| compound | symmetry | case | method | remark | result |
|---|---|---|---|---|---|
| Ni2Al3 | #164 | B trapped at a vacancy of Al, lowest-energy Al site | PBEsol on rescaled r2SCAN geometries | not checked against measurements; the lowest interstitial has a host atom off its site, which may take a high barrier to reach; in the undisturbed crystal it would dissolve less, bind to vacancies more strongly and perhaps move faster | log10 of the vacancy-to-host-atom ratio at which half of the boron is trapped at 100 °C -38.3; log10 of the vacancy-to-host-atom ratio at which half of the boron is trapped at 400 °C -21.2; log10 of the vacancy-to-host-atom ratio at which half of the boron is trapped at 800 °C -13.2 |
| vacancy-compensated Ca-doped Pca2₁ Hf0.5Zr0.5O2, Ca on 6.25% of cation sites and vacancies on 3.12% of O sites | - | ε_xx = ε_yy = -2% referred to the polar phase's (001) plane, this phase's own lowest-energy orientation, one SQS realization, Hf15Zr15Ca2O62 | r2SCAN+rVV10 | - | ECN(Ca) 5.9; average bond length l_av of Ca 2.307 Å; ECN(Hf) 6.6; average bond length l_av of Hf 2.122 Å; ECN(Zr) 6.5; average bond length l_av of Zr 2.135 Å |
| stibnite Sb2S3 | Pnma | C on Sb's site, on the 4c site with 5 S neighbours at a mean 2.70 Å, with the pure elements as reservoirs | HSE06 hybrid DFT | not checked against measurements | formation energy (E_F = E_g/2) 2.68 eV; thermodynamically stable charge state at E_F = E_VBM + E_g/2 1 e; charge-state +1 formation energy (E_F at the VB maximum) 1.76 eV; charge-state 0 formation energy (E_F at the VB maximum) 3.14 eV; charge-state -1 formation energy (E_F at the VB maximum) 4.71 eV |
| polar orthorhombic (Pca21) HfO2 with Sc on 3.12% of the cation sites and H on 1.56% of the anion sites | - | stress-free, one quasi-random Hf31ScO63H cell, uniform polarization reversal with oxygen crossing the cation planes, through Pbcm | r2SCAN+rVV10 | not checked against measurements | energy barrier to polarisation reversal, ΔE_b 162.7 meV per formula unit; total energy change on polarization reversal with the dopant configuration frozen -0.1 meV per formula unit; P_s = ΔP/2 along the c axis 67.4 μC/cm2 |
| Cl-covered Ge(001)-2×1 | - | reaction H(g) + Cl* → HCl(g) (abstraction by a radical) at a surface Sn atom next to Ge, 2.56 nm² cell | transition-state theory on HSE06-D3(BJ)//r2SCAN+rVV10 with a ωB97M-V cluster correction | r2SCAN+rVV10 missed its lab check on barriers | log₁₀ of the rate of crossing the barrier from the gas, per free site, in s⁻¹, at p = 1 Torr and T = 300 °C 4.6; log₁₀ of the rate of crossing the barrier from the gas, per free site, in s⁻¹, at p = 1 Torr and T = 400 °C 4.9; log₁₀ of the rate of crossing the barrier from the gas, per free site, in s⁻¹, at p = 1 Torr and T = 500 °C 5.1 |
| tantalum trialuminide (TaAl3) | #139 | D022, uniaxial [001] tension under a fixed hydrostatic pressure of 8 GPa, all other stress components relaxed, stress and strain taken as increments from the hydrostatic state | RPBE | past the first instability in r2SCAN | Cauchy stress at 32.5% tensile strain 36.1 GPa |
| In2O3 with an amorphous structure | - | H atom (neighbours In at 1.82 Å (which has 3 O), In at 2.04 Å (4 O); nearest O at 2.64 and 2.67 Å; H at 2.29 Å) at an O vacancy holding two H (charge 0; as two H on metals; the missing O was bonded to 3 In; nearest metals In at 2.2 Å, In at 2.3 Å, In at 2.4 Å, In at 3.2 Å and In at 3.2 Å) | LAK on r2SCAN geometries | such values missed their lab check, which had only other elements; a learned potential made the glass | ²H quadrupolar coupling constant (C_Q) 0.069 MHz; η (EFG) 0.10 |
| gallium arsenide (GaAs) | #216 | Mn on Ga's site at the coherent twin boundary on (111), ortho-twin, in the -1 charge state | r2SCAN (VASP) | - | Q_Bader(Mn), site nearest the fault plane 0.9 e; minimum Mn–As separation for the site nearest the fault plane 2.487 Å; off-center displacement of Mn at the site closest to the fault plane 0.01 Å; Bader charge of Mn far from the fault 0.9 e; minimum Mn–As distance far from the fault plane 2.483 Å; off-site shift Δr(Mn) at a site remote from the fault 0.02 Å |